[derived from AMSET without the carriers' screening of phonons (r2SCAN's bands fitted to HSE06's, with spin-orbit coupling), and from the phonons' Boltzmann equation (r2SCAN)] Cu₂SiSe₃ [Cc]: peak figure of merit with holes at 600 K for the lattice scaled from 300 K = 0.682
[derived from AMSET without the carriers' screening of phonons (r2SCAN's bands fitted to HSE06's, with spin-orbit coupling), and from the phonons' Boltzmann equation (r2SCAN)] AgGaSeS [Cc]: peak figure of merit with holes at 600 K for the lattice scaled from 300 K = 0.66
[derived from AMSET without the carriers' screening of phonons (r2SCAN's bands fitted to HSE06's, with spin-orbit coupling), and from the phonons' Boltzmann equation (r2SCAN+rVV10)] TlIn₅S₆ [P2₁/m]: peak figure of merit with holes at 600 K for the lattice scaled from 300 K = 0.352
[derived from AMSET without the carriers' screening of phonons (r2SCAN's bands fitted to HSE06's, with spin-orbit coupling), and from the phonons' Boltzmann equation (r2SCAN+rVV10)] ordered Cd₀.₅Zn₀.₅Te₀.₂₅Se₀.₇₅ [C2]: peak figure of merit with holes at 600 K for the lattice scaled from 300 K = 0.234
[derived from AMSET without the carriers' screening of phonons (r2SCAN's bands fitted to HSE06's, with spin-orbit coupling), and from the phonons' Boltzmann equation (r2SCAN+rVV10)] AgCd₂AlS₄ [I4̄2m]: peak figure of merit with holes at 600 K for the lattice scaled from 300 K = 0.54
[derived from AMSET without the carriers' screening of phonons (r2SCAN's bands fitted to HSE06's, with spin-orbit coupling), and from the phonons' Boltzmann equation (r2SCAN)] tetragonal AgGaS₂: peak figure of merit with holes at 600 K for the lattice scaled from 300 K = 0.72
[derived from AMSET without the carriers' screening of phonons (r2SCAN's bands fitted to HSE06's, with spin-orbit coupling), and from the phonons' Boltzmann equation (r2SCAN+rVV10)] Ga₄GeAs₂Te [I4̄2m]: peak figure of merit with holes at 600 K for the lattice scaled from 300 K = 0.214
[derived from AMSET without the carriers' screening of phonons (r2SCAN's bands fitted to HSE06's, with spin-orbit coupling), and from the phonons' Boltzmann equation (r2SCAN)] CuGaSnSe₄ [I4̄]: peak figure of merit with holes at 600 K for the lattice scaled from 300 K = 0.365
[derived from AMSET without the carriers' screening of phonons (r2SCAN's bands fitted to HSE06's, with spin-orbit coupling), and from the phonons' Boltzmann equation (r2SCAN+rVV10)] Mg2TeSe [R3m]: peak figure of merit with holes at 600 K for the lattice scaled from 300 K = 0.0477
[derived from AMSET without the carriers' screening of phonons (r2SCAN's bands fitted to HSE06's, with spin-orbit coupling), and from the phonons' Boltzmann equation (r2SCAN)] AgMg₂GaTe₄ [I4̄2m]: peak figure of merit with holes at 600 K for the lattice scaled from 300 K = 0.415
[derived from AMSET without the carriers' screening of phonons (r2SCAN's bands fitted to HSE06's, with spin-orbit coupling), and from the phonons' Boltzmann equation (r2SCAN+rVV10)] TlSe-type TlInSe₂: peak figure of merit with holes at 600 K for the lattice scaled from 300 K = 0.381
[derived from AMSET without the carriers' screening of phonons (r2SCAN's bands fitted to HSE06's, with spin-orbit coupling), and from the phonons' Boltzmann equation (r2SCAN+rVV10)] Sr₃TaAs₃O [Pnma]: peak figure of merit with holes at 600 K for the lattice scaled from 300 K = 0.068
[derived from AMSET without the carriers' screening of phonons (r2SCAN's bands fitted to HSE06's, with spin-orbit coupling), and from the phonons' Boltzmann equation (r2SCAN)] MgZnSi2P4 [I-4]: peak figure of merit with holes at 600 K for the lattice scaled from 300 K = 0.148
[derived from AMSET without the carriers' screening of phonons (r2SCAN's bands fitted to HSE06's, with spin-orbit coupling), and from the phonons' Boltzmann equation (r2SCAN+rVV10)] alpha-BiTaO₄: peak figure of merit with holes at 600 K for the lattice scaled from 300 K = 0.124
[derived from AMSET without the carriers' screening of phonons (r2SCAN's bands fitted to HSE06's, with spin-orbit coupling), and from the phonons' Boltzmann equation (r2SCAN)] CaBi2Ta2O9 [Cmc21]: peak figure of merit with holes at 600 K for the lattice scaled from 300 K = 0.121
[derived from AMSET without the carriers' screening of phonons (r2SCAN's bands fitted to HSE06's, with spin-orbit coupling), and from the phonons' Boltzmann equation (r2SCAN)] spinel CdAl₂S₄: peak figure of merit with holes at 600 K for the lattice scaled from 300 K = 0.254
[derived from AMSET without the carriers' screening of phonons (r2SCAN's bands fitted to HSE06's, with spin-orbit coupling), and from the phonons' Boltzmann equation (r2SCAN)] wurtzite-stannite Cu₂HgSiS₄: peak figure of merit with holes at 600 K for the lattice scaled from 300 K = 0.562
[derived from AMSET without the carriers' screening of phonons (r2SCAN's bands fitted to HSE06's, with spin-orbit coupling), and from the phonons' Boltzmann equation (r2SCAN+rVV10)] RbK₂Ag₃As₂ [R3̄m]: peak figure of merit with holes at 600 K for the lattice scaled from 300 K = 0.438
[derived from AMSET without the carriers' screening of phonons (r2SCAN's bands fitted to HSE06's, with spin-orbit coupling), and from the phonons' Boltzmann equation (r2SCAN)] chalcopyrite CuBSe₂: peak figure of merit with holes at 600 K for the lattice scaled from 300 K = 0.253
[derived from AMSET without the carriers' screening of phonons (r2SCAN's bands fitted to HSE06's, with spin-orbit coupling), and from the phonons' Boltzmann equation (r2SCAN+rVV10)] Mg₂ZnTe₃ [Cc]: peak figure of merit with holes at 600 K for the lattice scaled from 300 K = 0.126
[derived from AMSET without the carriers' screening of phonons (r2SCAN's bands fitted to HSE06's, with spin-orbit coupling), and from the phonons' Boltzmann equation (r2SCAN+rVV10)] HgZnTe2 [I-42d]: peak figure of merit with holes at 600 K for the lattice scaled from 300 K = 0.897
[derived from AMSET without the carriers' screening of phonons (r2SCAN's bands fitted to HSE06's, with spin-orbit coupling), and from the phonons' Boltzmann equation (r2SCAN+rVV10)] AlS [P6₃/mmc]: peak figure of merit with holes at 600 K for the lattice scaled from 300 K = 0.025
[derived from AMSET without the carriers' screening of phonons (r2SCAN's bands fitted to HSE06's, with spin-orbit coupling), and from the phonons' Boltzmann equation (r2SCAN)] cubic antiperovskite Ca₃SbN: peak figure of merit with holes at 600 K for the lattice scaled from 300 K = 0.098
[derived from AMSET without the carriers' screening of phonons (r2SCAN's bands fitted to HSE06's, with spin-orbit coupling), and from the phonons' Boltzmann equation (r2SCAN+rVV10)] ordered BeTe₀.₇₅Se₀.₂₅ [P4̄m2]: peak figure of merit with holes at 600 K for the lattice scaled from 300 K = 0.037
[derived from AMSET without the carriers' screening of phonons (r2SCAN's bands fitted to HSE06's, with spin-orbit coupling), and from the phonons' Boltzmann equation (r2SCAN+rVV10)] orthorhombic InS [Pnnm]: peak figure of merit with holes at 600 K for the lattice scaled from 300 K = 0.139
[derived from AMSET without the carriers' screening of phonons (r2SCAN's bands fitted to HSE06's, with spin-orbit coupling), and from the phonons' Boltzmann equation (r2SCAN+rVV10)] Sn₃S₄ [C2/m]: peak figure of merit with holes at 600 K for the lattice scaled from 300 K = 0.403
[derived from AMSET without the carriers' screening of phonons (r2SCAN's bands fitted to HSE06's, with spin-orbit coupling), and from the phonons' Boltzmann equation (r2SCAN+rVV10)] CuBe2GaTe4 [I-42m]: peak figure of merit with holes at 600 K for the lattice scaled from 300 K = 0.122
[derived from AMSET without the carriers' screening of phonons (r2SCAN's bands fitted to HSE06's, with spin-orbit coupling), and from the phonons' Boltzmann equation (r2SCAN+rVV10)] Ba3BiN [P63/mmc]: peak figure of merit with holes at 600 K for the lattice scaled from 300 K = 0.324
[derived from AMSET without the carriers' screening of phonons (r2SCAN's bands fitted to HSE06's, with spin-orbit coupling), and from the phonons' Boltzmann equation (r2SCAN+rVV10)] Cu₂MgSnTe₄ [I4̄2m]: peak figure of merit with holes at 600 K for the lattice scaled from 300 K = 0.516
[derived from AMSET without the carriers' screening of phonons (r2SCAN's bands fitted to HSE06's, with spin-orbit coupling), and from the phonons' Boltzmann equation (r2SCAN+rVV10)] Sn₂SiSe₆ [C2/c]: peak figure of merit with holes at 600 K for the lattice scaled from 300 K = 0.358
[derived from AMSET without the carriers' screening of phonons (r2SCAN's bands fitted to HSE06's, with spin-orbit coupling), and from the phonons' Boltzmann equation (r2SCAN+rVV10)] LiZn₂InS₄ [I4̄2m]: peak figure of merit with holes at 600 K for the lattice scaled from 300 K = 0.134
[derived from AMSET without the carriers' screening of phonons (r2SCAN's bands fitted to HSE06's, with spin-orbit coupling), and from the phonons' Boltzmann equation (r2SCAN)] Rb₂SiS₃ [C2/m]: peak figure of merit with holes at 600 K for the lattice scaled from 300 K = 0.050